Simulation summary

interstitial O near the interface of Si2N2O on Si(001), 4.4 Å into the amorphous Si2N2O from interface 1, bonded to 2 Si at charge 0, bonded to 3 Si at charge -2 | HSE (remark: one site in one model) | net spin magnetic moment in charge state -1 1 μB | d(O–Si), shortest bond of the O atom, q = -1 1.662 Å | q_IAO(O), charge state -1 -0.85 e | largest local magnetic moment by Hirshfeld analysis, on N, charge state -1 0.70 μB
a-InGaZnO (In:Ga:Zn = 2:1:1), O atom (bonded to 2 In and 1 Ga at 1.86 to 2.19 Å), melt-quench model no. 8, without defects | r2SCAN with semicore states (remark: such values missed their lab check; a learned potential made the glass) | ¹⁷O QCC (C_Q) 3.60 MHz
a-InGaZnO (In:Ga:Zn = 2:1:2), O atom (bonded to 1 In, 2 Ga and 1 Zn; 2.68 Å from the defect) at interstitial H (charge -1; as H on metal; nearest metals Zn at 1.7 Å, Zn at 1.8 Å, In at 3.0 Å, Ga at 3.0 Å and In at 3.2 Å) | LAK on r2SCAN geometries (remark: such values missed their lab check; a learned potential made the glass; usually not the lowest form at this charge) | ¹⁷O QCC (C_Q) -2.07 MHz
wurtzite zinc monoxide, interstitial Fe diffusion, path: the lowest for long-range travel within one plane, charge +2 | r²SCAN (remark: a rival form or path lies close; the supercell may bias an open shell's anisotropy; not checked against measurements) | diffusion barrier at -1.5% volume change under isotropic (hydrostatic) strain 0.340 eV | diffusion barrier at +1.5% volume change under isotropic (hydrostatic) strain 0.260 eV | migration energy at -2% biaxial strain in the (001) plane 0.327 eV | migration energy at +2% biaxial strain in the (001) plane 0.258 eV | migration energy at -1% strain under uniaxial stress along [100], most favorable orientation 0.288 eV | migration energy at +1% strain under uniaxial stress along [100], most favorable orientation 0.276 eV
aqueous-phase oxidation of Cd(OH)(H2O)2-SeH (a model cluster for CdSe) with Br2 at the Cd-Se bond, extra explicit H2O: 3, etchant: 1 mol/L, reaction type: multistep oxidation | ωB97M-V/SMD//B3LYP-D4 (remark: this method missed its lab check; a structure keeps a stray imaginary mode; includes the metal's uptake of water; the metal may hold too few waters) | ΔG_rel of the first intermediate vs. separated reactants, bond still intact, metal without any new group except water, 25 °C -55.9 kJ mol⁻¹
non-crystalline In-Zn oxide of metal composition In:Zn = 2:1, O atom (neighbours Zn at 2.04 Å (which has 4 O), In at 2.11 Å (5 O), In at 2.18 Å (6 O)), pristine, quenched model 4, 1 eV broadening, energies calibrated against the measured ZnO peak | LAK with a full core hole on r2SCAN geometries (remark: such values missed their lab check; a learned potential made the glass) | onset energy of the oxygen K-edge NEXAFS spectrum at the 0.25 Mb level 530.90 eV | spectral centroid Ec of the oxygen K-edge absorption in the range 528 to 548 eV 538.17 eV | location of the 1st of 4 maxima in the O K-edge absorption cross-section 533.0 eV | position of the 2nd of 4 oxygen K-edge absorption peaks 536.4 eV | O K-edge XANES peak position (peak 3 of 4) 538.8 eV | O K-edge XAS peak position (4th of 4 peaks) 542.1 eV
oxidation of the Si-C bond of Si(OH)2F-CH3 (model cluster, low-k organosilicate) by aqueous HO2⁻, extra explicit H2O: 3, etchant: 1 mol/L, reaction type: multistep oxidation | PBE0-D3(BJ)/SMD//B3LYP-D4 (remark: this method missed its lab check) | activation free energy at 25 °C (largest rise from the reactants or any earlier minimum) 112.7 kJ mol⁻¹ | log10 of the Eyring rate constant per bond (s⁻¹) at 25 °C and 1 M etchant -6.9
HfZrO4 (hafnium zirconate) (space group Pc), F_O–La_Hf complex, polar orthorhombic phase, Hf and Zr in alternate (001) planes, charge +1, spin 1/2, on the O site with 1 Hf and 2 Zr at a mean 2.11 Å, about C1 symmetry, nucleus: Hf with 7 O at 2.02 to 2.27 Å, 2.1 Å from the atom with the most spin | HSE (remark: a lower, rearranged state exists; the isotropic part lacks core polarization) | Hf-177 isotropic HFCC -25.7 MHz | ¹⁷⁷Hf dipolar HFC A_dip (A∥ = A_iso + 2A_dip) -0.84 MHz
rutile titanium(IV) oxide, Pt_Ti, charge +2, spin 1, about C1 symmetry, nucleus: O with 3 Ti at 1.91 to 2.00 Å, 2.76 Å from the atom with the most spin | r2SCAN on HSE06 geometries (remark: in a test radical the isotropic part was over 25% off the all-electron value) | ¹⁷O Fermi contact term -3.01 MHz | axial component of the ¹⁷O hyperfine tensor, (A∥ − A_iso)/2 -1.50 MHz
non-crystalline In-Zn oxide of metal composition In:Zn = 5:1, In atom (with a share of the trapped electrons; neighbours O at 2.09, 2.22, 2.25, 2.37 and 2.40 Å; nearest metal In at 2.89 Å; 3.95 Å from the defect) at interstitial H (charge -1; as a hydroxyl; nearest metals In at 2.5 Å, In at 2.5 Å, In at 2.6 Å, In at 2.9 Å and In at 2.9 Å) | r2SCAN ΔSCF (remark: not checked against measurements; a learned potential made the glass; the structure isn't a minimum in HSE06; it may ionize in a larger cell; metals trap two of the electrons, and in HSE06 such forms are almost never as stable as charge +1; includes a lasting rearrangement of the glass; without the cell's charged background, about 0.2 eV higher per unit of positive charge) | In 3d XPS binding energy shift vs. the mean over In atoms in the defect-free film -0.46 eV
bare Ru(0001), band of the bend of CH bonded to two C and two Ru (mixed with the bend of CH bonded to two C and Ru; the highest in wavenumber of 3 such; one mode per cell) at the reacting site after the step RuCp2 → C10H9Ru* + H* (RuCp2 dissociates at a C-H bond of a ring), 1.0 nm² cell | r2SCAN+rVV10 (remark: such values missed their lab check in r2SCAN+rVV10; the product may have lower forms) | harmonic normal-mode frequency 1250 cm⁻¹ | harmonic freq. (deuterated, H → D) 1076 cm⁻¹
monoclinic zirconium(IV) oxide (space group P2_1/c), Si_Zr–V_O complex, charge -1, spin 1/2, on the O site with 3 Zr at a mean 2.09 Å, about C1 symmetry, nucleus: Zr with 7 O at 2.04 to 2.29 Å, 3.41 Å from the atom with the most spin | r2SCAN on HSE06 geometries (remark: the isotropic part is numerically unsure by about 3 MHz; the isotropic part lacks core polarization; in a test radical the isotropic part was over 25% off the all-electron value) | ⁹¹Zr Fermi contact term A_iso -8.34 MHz